Calculated properties

r2SCAN run on amorphous InGaZnO4, O atom (bonded to 2 In, 1 Ga and 1 Zn; 2.88 Å from the defect) at an O vacancy with one H 2.3 Å away (charge -1; as H on metal; the missing O was bonded to 3 In and 1 Ga; the metals nearest to the vacant site are In at 1.9 Å, In at 1.9 Å, Ga at 2.1 Å, In at 2.6 Å and Ga at 3.6 Å) (remark: not checked against measurements; a learned potential made the glass; it may ionize in a larger cell; metals trap two of the electrons, and in HSE06 such forms are almost never as stable as charge +1; without the cell's charged background, about 0.2 eV higher per unit of positive charge; with the core hole its sign may differ) finished: initial-state contribution to the O 1s binding energy shift from the average over O atoms in the defect-free film = -0.02 eV, O 1s binding energy shift without final-state effects, relative to the same atom in the absence of the defect = 0.04 eV
r2SCAN run on amorphous gallium-zinc oxide (2:1 Ga:Zn), O atom (bonded to 2 Ga and 1 Zn; 2.55 Å from the defect) at an O vacancy (charge 0; the missing O was bonded to 2 Ga and 1 Zn; nearest metals Ga at 1.5 Å, Ga at 1.5 Å, Zn at 2.3 Å, Ga at 2.9 Å and Ga at 3.3 Å) (remark: not checked against measurements; a learned potential made the glass; with the core hole its sign may differ) finished: initial-state contribution to the O 1s binding energy shift from the average over O atoms in the defect-free film = -0.06 eV, O 1s binding energy shift without final-state effects, relative to the same atom in the absence of the defect = 0.01 eV
r2SCAN run on amorphous InGaZnO_x (In/Ga/Zn molar ratio 2/3/1), O atom (bonded to 1 In and 2 Ga; to 1 In, 1 Ga and 1 Zn without the defect; 3.20 Å from the defect) at interstitial H (charge +1; as a hydroxyl; nearest metals Ga at 2.5 Å, In at 2.6 Å, Zn at 2.7 Å, In at 2.8 Å and Ga at 2.8 Å) (remark: not checked against measurements; a learned potential made the glass; without the cell's charged background, about 0.2 eV higher per unit of positive charge; with the core hole its sign may differ) finished: initial-state contribution to the O 1s binding energy shift from the average over O atoms in the defect-free film = 0.03 eV, O 1s binding energy shift without final-state effects, relative to the same atom in the absence of the defect = 0.28 eV
r2SCAN run on amorphous Ga-Zn oxide (Ga:Zn = 5:1), O atom (bonded to 2 Ga and 1 Zn; 2.92 Å from the defect) at interstitial H (charge -1; as a hydroxyl; nearest metals Ga at 2.4 Å, Ga at 2.5 Å, Ga at 2.5 Å, Ga at 2.6 Å and Zn at 2.6 Å) (remark: not checked against measurements; a learned potential made the glass; metals trap two of the electrons; includes a lasting rearrangement of the glass; without the cell's charged background, about 0.2 eV higher per unit of positive charge; with the core hole its sign may differ) finished: initial-state contribution to the O 1s binding energy shift from the average over O atoms in the defect-free film = 0.13 eV, O 1s binding energy shift without final-state effects, relative to the same atom in the absence of the defect = 0.12 eV
r2SCAN run on amorphous InGaZnO_x (In/Ga/Zn molar ratio 5/1/6), O atom (bonded to 1 In, 1 Ga and 1 Zn; 2.89 Å from the defect) (the higher in shift of 2 such) at an O vacancy (charge 0; the missing O was bonded to 4 Zn; nearest metals Zn at 1.6 Å, Zn at 1.6 Å, Zn at 1.7 Å, Zn at 2.1 Å and Ga at 3.5 Å) (remark: not checked against measurements; a learned potential made the glass; with the core hole its sign may differ) finished: initial-state contribution to the O 1s binding energy shift from the average over O atoms in the defect-free film = 0.37 eV, O 1s binding energy shift without final-state effects, relative to the same atom in the absence of the defect = -0.07 eV
r2SCAN run on amorphous indium-zinc oxide (1:5 In:Zn), O atom (bonded to 1 In and 3 Zn; 2.75 Å from the defect) at interstitial H (charge -1; as H on metal; nearest metals Zn at 1.7 Å, In at 1.9 Å, In at 2.8 Å, Zn at 2.8 Å and Zn at 2.9 Å) (remark: not checked against measurements; a learned potential made the glass; usually not the lowest form at this charge; without the cell's charged background, about 0.2 eV higher per unit of positive charge; with the core hole its sign may differ) finished: initial-state contribution to the O 1s binding energy shift from the average over O atoms in the defect-free film = 0.01 eV, O 1s binding energy shift without final-state effects, relative to the same atom in the absence of the defect = -0.28 eV
r2SCAN run on amorphous InGaZnO_x (In/Ga/Zn molar ratio 1/2/1), O atom (bonded to 2 Ga and 1 Zn; 3.24 Å from the defect) at an O vacancy with one H 3.5 Å away (charge -1; as H on metal; the missing O was bonded to 1 In and 2 Ga; the metals nearest to the vacant site are In at 1.5 Å, Ga at 1.7 Å, In at 2.6 Å, Ga at 2.9 Å and Ga at 3.2 Å) (remark: not checked against measurements; a learned potential made the glass; metals trap two of the electrons, and in HSE06 such forms are almost never as stable as charge +1; without the cell's charged background, about 0.2 eV higher per unit of positive charge; with the core hole its sign may differ) finished: initial-state contribution to the O 1s binding energy shift from the average over O atoms in the defect-free film = -0.22 eV, O 1s binding energy shift without final-state effects, relative to the same atom in the absence of the defect = -0.10 eV
r2SCAN run on amorphous indium-gallium oxide (1:2 In:Ga), O atom (of a hydroxyl; neighbours Ga at 1.85 Å (which has 4 O), In at 2.15 Å (6 O); H at 0.974 Å; 0.97 Å from the defect) at interstitial H (charge +1; as a hydroxyl; nearest metals Ga at 2.4 Å, In at 2.6 Å, In at 2.7 Å, In at 3.0 Å and Ga at 3.1 Å) (remark: not checked against measurements; a learned potential made the glass; without the cell's charged background, about 0.2 eV higher per unit of positive charge; with the core hole its sign may differ) finished: initial-state contribution to the O 1s binding energy shift from the average over O atoms in the defect-free film = 1.06 eV, O 1s binding energy shift without final-state effects, relative to the same atom in the absence of the defect = 1.39 eV